First-principles data

organosilicate glass (SiCOH) with two methyl groups to three Si (modelled as Si27C18O45H54), reaction Si-O + H2O → Si-OH + H-O of one molecule with one Si-O bond, at one 1.63 Å bond picked as typical, with the attacked Si bonded to 3 O and 1 C, and the leaving O to 2 Si at an angle of 145° to the bond by PBE0-D3(BJ) on r²SCAN+rVV10 geometries (remark: barely checked against measurements; the glass is a bond-switching model; probably about 0.2 eV too low, to judge by coupled cluster on molecules) -> transition state energy ETS (referenced to the free gas and pristine glass) 1.47 eV, barrier height from the molecule's lowest-energy configuration adjacent to the bond 1.87 eV
amorphous SiO2 with 4.1×10¹⁴ OH/cm², reaction O-H* + TiCl4 → O-TiCl3* + HCl at a full inhibitor layer of acetic acid (bound by AcOH + OH* → C2H3O2* + H2O; 3.4 per nm²), less one molecule per cell,, 1.45 nm² supercell by optB88-vdW//r²SCAN+rVV10 (remark: not checked against measurements; one patch of a glass that a learned potential made; the slab has a lower form) -> ETS relative to the separated reactants 0.01 eV, barrier height measured from the adsorbed state 0.85 eV, ΔEr for forming the adsorbed products from the non-interacting reactants -0.65 eV, ΔEr for non-interacting reactants going to non-interacting products -0.22 eV